Computed values

At the DFT (r2SCAN) level, Ca2CoB10 in Pbam shows a largest sphere-integrated spin magnetisation of 0.87 μ_B and an energy by which the best altermagnetic configuration is favored over the best non-altermagnetic one of -50 meV per magnetic atom.

At the r²SCAN+rVV10 level, Rb4Cl3F in Cmmm shows an E(VB) − E(VB−1) of 0.03 eV.

According to DFT (r2SCAN), Mg₅Bi in R32 has an absorptive part of the interband relative permittivity at 0.5 eV of 131, an absorptive part of the interband relative permittivity at 0.75 eV of 68, an absorptive part of the interband relative permittivity at 1 eV of 54, an absorptive part of the interband relative permittivity at 1.25 eV of 53, an absorptive part of the interband relative permittivity at 1.5 eV of 52 and an absorptive part of the interband relative permittivity at 2 eV of 19.

According to GW (G0W0@r²SCAN), RbPbIO₆ in P6₃22 has a computed min. direct gap of 3.87 eV, a quasiparticle residue at the top of the valence band of 0.74, a Z(CBM) of 0.80, a computed Eg (with SOC) of 3.75 eV and a computed direct band gap with SOC of 3.88 eV.

According to DFT (r2SCAN), SrY2TiN4 in Cmcm has a minimum Ti–N interatomic distance of 1.87 Å, a minimum Y–N interatomic distance of 2.33 Å and a minimum Sr–N interatomic distance of 2.82 Å.

At the DFT (r2SCAN) level, Sc₈IrZn₂ in C2/m shows a density of states at the Fermi level of 0.61 per eV per atom.

According to r²SCAN+rVV10, Ba₂LaMnSe₅ in Cmc2₁ has an average electron effective mass of 4.20 m_e.

At the DFT (r2SCAN) level, Sr₂MgIr₃As₄ in P4̄m2 shows an average QTAIM atomic volume of Sr of 17.6 Å^3, an average QTAIM atomic volume of Mg of 6.1 Å^3, an average QTAIM atomic volume of Ir of 23.5 Å^3 and an average QTAIM atomic volume of As of 21.2 Å^3.